| Compound | Space group | Case | Functional | Remark | Result |
|---|---|---|---|---|---|
| Ca2RuO4 | Pbca | - | r2SCAN | - | total magnetic moment per atom 0.00 μB/atom |
| AsS₃Sc | No. 62 | F_S, 4c site at fractional coordinates (0.49, 0.25, 0.62), growth optimized for forming this defect | r2SCAN+rVV10 with HSE06 band edges | - | defect formation energy with E_F halfway between the VBM and CBM 0.26 eV |
| CoPW | No. 62 | - | r2SCAN | - | formation energy -0.37 eV atom⁻¹ |
| Ba2TmCu3O6 | P4/mmm | (101) surface, ending in CuO over Ba | r2SCAN | 4f levels left out | direction-averaged surface stress (tensile positive) 0.8 N/m |
| (101̄4)-oriented GdKS₂ surface | No. 166 | S termination above KGd, from the bulk band edges | r2SCAN+rVV10 | - | valence band maximum below the vacuum level 5.10 eV |
| GaTeSe (Se content 25%) | No. 194 | randomly mixed alloy | r2SCAN+rVV10 | - | volume 29.1 A^3/atom |
| (110)-oriented NaCl-type SbTh surface | - | a half layer of SbTh termination above SbTh | r2SCAN+rVV10 | - | surface energy 1.21 J/m2 |
| (110)-oriented β-GaN surface | - | GaN termination above GaN | r2SCAN | - | height of occupied surface states above the valence-band maximum (VBM) 0.17 eV; direction-averaged surface stress (tensile positive) -0.5 N/m |
| Bi₂INdO₄ | No. 123 | Te_I, defect formation energy minimized over growth conditions | r2SCAN with HSE06 band edges | - | defect formation energy at the valence band maximum (q = +3) 0.13 eV; defect formation energy at the valence band maximum (q = +2) -0.06 eV; defect formation energy at the valence band maximum (q = +1) -0.09 eV; defect formation energy at the valence band maximum (q = 0) 0.51 eV; defect formation energy at the valence band maximum (q = -1) 1.70 eV |
| Ag₃NO₃Se | No. 161 | N_O, in equilibrium with the host's decomposition products | r2SCAN with HSE06 band edges | - | defect formation energy with E_F halfway between the VBM and CBM 2.42 eV |
| (331̄)-oriented HgSe₃Zn₂ surface | No. 9 | Se termination above HgZn₂Se₂, from the bulk band edges | r2SCAN+rVV10 | - | electron affinity 4.88 eV |
| Mg5Te4Se | P3m1 | Te vacancy, site 1b at 1/3 2/3 0.82 | r2SCAN+rVV10 with HSE06 band edges | further charges may be stable | zero-phonon line for hole capture in charge state 0 1.54 eV; d_FC (hole capture, initial charge state 0) 1.01 eV |